Simulation summary

Q: What does r2SCAN with HSE06 band edges give for Ti on Ta's site in Sr2NdTaO6 (space group P21/c) (remark: further charges may be stable; 4f levels left out)?
A: The donor level (0/+) above E$_v$ is 1.16 eV, the donor level (0/+) below E$_c$ is 4.11 eV, the acceptor level (-/0) above E$_v$ is 1.19 eV, the acceptor level (-/0) below E$_c$ is 4.08 eV, the double acceptor level (2-/-) above E$_v$ is 5.08 eV and the double acceptor level (2-/-) below E$_c$ is 0.19 eV.

Task: estimate the r2SCAN with HSE06 band edges result for a B-on-Si antisite defect ($\mathrm{B_{Si}}$) in okayamalite (B$_2$Ca$_2$O$_7$Si) (remark: further charges may be stable).
Answer: acceptor level (-/0) above E$_v$ 1.74 eV and acceptor level (-/0) below E$_c$ 5.98 eV

Q: What does DD-RSH-CAM give for interstitial Ta in wolframite-type ScTaO4 (space group P2/c) (remark: further charges may be stable)?
A: The transition level (3+/5+) above E$_v$ is 3.94 eV, the transition level (3+/5+) below E$_c$ is 3.13 eV, the triple donor level (2+/3+) above E$_v$ is 4.61 eV, the triple donor level (2+/3+) below E$_c$ is 2.47 eV, the double donor level (+/2+) above E$_v$ is 4.73 eV and the double donor level (+/2+) below E$_c$ is 2.35 eV.

Q: What does r2SCAN+rVV10 with HSE06 band edges give for the Hg vacancy ($\mathrm{V_{Hg}}$) in CdHg$_2$S$_3$ (space group Cc) (4a site at (0, 0.25, 0.5)) (remark: further charges may be stable)?
A: The transition level (2+/4+) above E$_v$ is 0.17 eV, the transition level (2+/4+) below E$_c$ is 0.78 eV, the transition level (0/2+) above E$_v$ is 0.35 eV, the transition level (0/2+) below E$_c$ is 0.60 eV, the transition level (2-/0) above E$_v$ is 0.63 eV and the transition level (2-/0) below E$_c$ is 0.32 eV.

Task: estimate the DFT-HSE06 result for the Se vacancy ($\mathrm{V_{Se}}$) in AgLaSSe$_2$Sr (space group Cmcm) (remark: further charges may be stable).
Answer: double donor level (+/2+) above E$_v$ 1.15 eV, double donor level (+/2+) below E$_c$ 1.17 eV, donor level (0/+) above E$_v$ 1.49 eV and donor level (0/+) below E$_c$ 0.82 eV

Q: What does DFT-HSE06 give for O on Cl's site in TaI2Cl2 (space group Immm)?
A: The donor level (0/+) above E$_v$ is 0.42 eV, the donor level (0/+) below E$_c$ is 1.58 eV, the acceptor level (-/0) above E$_v$ is 1.16 eV and the acceptor level (-/0) below E$_c$ is 0.84 eV.

Task: estimate the r2SCAN+rVV10 with HSE06 band edges result for the O vacancy ($\mathrm{V_{O}}$) in BiLaOSe$_2$ (space group P4/nmm) (remark: further charges may be stable; By its imaginary polar vibration the perfect crystal would distort at 0 K, and these numbers are for the undistorted form).
Answer: double donor level (+/2+) above E$_v$ 1.01 eV, double donor level (+/2+) below E$_c$ 0.00 eV, donor level (0/+) above E$_v$ 1.01 eV and donor level (0/+) below E$_c$ 0.00 eV

Q: What does DFT-HSE06 give for a N-on-O substitution ($\mathrm{N_{O}}$) in alpha-B$_6$O?
A: The acceptor level (-/0) above E$_v$ is 1.42 eV and the acceptor level (-/0) below E$_c$ is 1.39 eV.